r2SCAN predicts that BaTi4Cu2 in P6_3/mmc, no. 194 has a V/N of 22.1 Å3/atom.
r2SCAN gives the (001) facet of Cu3GaIr4Os2Ta2S16 in I-42m, no. 121 (remark: may be polar) a specific surface energy of 0.74 J m-2.
r2SCAN gives the (210) facet of CsCl-type TiBe a specific surface energy of 2.83 J m-2.
r2SCAN+rVV10 predicts that Cu2Te (copper(I) telluride) in P2_1/c, no. 14 has a density of 7.48 g cm⁻³, a cohesive energy of the solid of 3.64 eV/atom and a density of states at the Fermi energy of 0.146 per eV per atom. When Cu2Te (hexagonal, P6/mmm) is measured, the density is 7.27 g/cm³. When Cu2Te (phase not stated) is measured, the cohesive energy is 3.18 eV per atom (heats of formation).
r2SCAN gives NbVC2 in R-3m, no. 166 a density of 6.88 g cm⁻³, a decomposition energy (negative if stable) of 84 meV/atom, a cohesive energy of the solid of 7.12 eV/atom and a density of states at the Fermi energy of 0.39 per eV per atom.
r2SCAN predicts that the (100) facet of Cs4Au4InBi in I-4, no. 82 has a specific surface energy of 0.18 J m-2.
r2SCAN+rVV10 predicts that NbCrP3 in P2_1/m, no. 11 (spin-restricted) has a theoretical electronic band gap of 0.00 eV.
r2SCAN gives VRu2B in P2_1/m, no. 11 a density of 9.57 g cm⁻³, a decomposition energy (negative if stable) of 79 meV/atom, a cohesive energy of the solid of 6.24 eV/atom and a density of states at the Fermi energy of 0.58 per eV per atom.
r2SCAN predicts that PtGaSi2 in Cmcm, no. 63 has a V/N of 19.2 Å3/atom.
GW (G0W0 from HSE06) predicts that PtSO4 (platinum(II) sulfate) in P4_2/m, no. 84 (start: HSE06) has a theoretical electronic band gap of 6.03 eV.
HSE06 predicts that CsAgI2 in C2/c has a theoretical smallest direct band-gap energy E_g,dir of 3.56 eV.
r2SCAN+U gives BaCu2O3 in I41/amd a shear elastic modulus of 24 GPa and an E-modulus of 66 GPa.
r2SCAN predicts that the (001) surface of SrHf2H6 in P4/nmm has a specific surface energy of 0.37 J m-2.
r2SCAN+rVV10 predicts that CSb3 in P-3m1, no. 164 has a ΔH_f of 0.02 eV/atom.
r2SCAN gives ScGaN2 in Pna2_1, no. 33 (spin-restricted) a V/N of 12.8 Å3/atom.
r2SCAN gives the (012) surface of Fe6Ga2B in Pnnm a specific surface energy of 1.79 J m-2.
r2SCAN predicts that Li5N in C2/m has a V/N of 16.2 Å3/atom.
r2SCAN+U gives Mn2Fe2OsF15 in C2/c a ΔH_f of -2.54 eV/atom.
r2SCAN+rVV10 gives Ta2Bi2O in P1, no. 1 (remark: the magnetic order is undecided) a largest atomic magnetic moment of 0.24 μB, a magnetization of 0.01 T and a modulus of the electron spin polarization P(E_F) of 3 %.
r2SCAN+U gives CaMn2Fe14O24 in C2/m, no. 12 a B_0 of 155 GPa.
r2SCAN gives Ca2Y2O5 in Pnma a magnetic moment of 0.00 μB/atom.
r2SCAN predicts that B2S3 in I213 has a density of 0.59 g cm⁻³, a decomposition energy (negative if stable) of 24 meV/atom and a cohesive energy of the solid of 4.72 eV/atom. As measured, B2S3 (phase not stated) has a density of 1.93 g/cm³ and a cohesive energy of 4.4 eV per atom (heats of formation).
r2SCAN predicts that Sr2ScO3 in P4/nmm, no. 129 has a B_0 of 67 GPa.
r2SCAN predicts that AlSi in R-3m, no. 166 has a ΔH_f of 0.24 eV/atom.
r2SCAN+rVV10 gives PrTm4OsTe4 in Cm, no. 8 (remark: 4f moments left out; the magnetic order is undecided) a largest atomic magnetic moment of 0.05 μB, a magnetization of 0.04 T and a modulus of the electron spin polarization P(E_F) of 9 %.
r2SCAN predicts that Gd2IrO5 in P4/ncc has a density of 9.45 g cm⁻³, a cohesive energy of the solid of 6.33 eV/atom and a density of states at the Fermi energy of 0.243 per eV per atom.
r2SCAN+U gives SrBiCoSbO6 in Ama2, no. 40 a theoretical electronic band gap of 2.94 eV.
HSE06 gives KBa2Be2(BC4O12)(CO3)2 in I-42d a magnetic moment of 0.00 μB/atom.
r2SCAN gives HfTiCrMn3 in P6_3mc, no. 186 a magnetic moment of 0.61 μB/atom.
r2SCAN predicts that CsKSe in Pnma, no. 62 has a B_0 of 17 GPa.
r2SCAN predicts that the (0001) facet of Nb2W3Mo4 in P-3m1, no. 164 has a specific surface energy of 3.29 J m-2.
G0W0 from r2SCAN predicts that V2O5 (vanadium pentoxide) in C2/m, no. 12 has a theoretical direct bandgap E_g,dir (G0W0 with SOC) of 2.93 eV and a theoretical G₀W₀+SOC gap difference E_g(direct) − E_g(fundamental) of 0.00 eV.